InN (indium nitride) (P6_3/mmc, #194) by r²SCAN => ΔE relative to the WZ phase 356.7 meV/atom